DFT results

Al(N(CH₃)₂)2Cl adsorbed on the Al-terminated Ni₂Al₃(101̄1) surface was studied in detailed balance with unit sticking on rev-vdW-DF2 (remark: this method missed its lab check on binding energies), where its log10(kd/s⁻¹) for desorption at 200 °C equals -15.1, its log10(kd/s⁻¹) for desorption at 300 °C equals -9.0 and its log10(kd/s⁻¹) for desorption at 400 °C equals -4.8.
Ni(CH2CHCH2)Cp adsorbed on Al-terminated NiAl(100) was studied in detailed balance with unit sticking on rev-vdW-DF2 (remark: this method missed its lab check on binding energies), where its log10(kd/s⁻¹) for desorption at 200 °C equals -21.4, its log10(kd/s⁻¹) for desorption at 300 °C equals -14.4 and its log10(kd/s⁻¹) for desorption at 400 °C equals -9.5.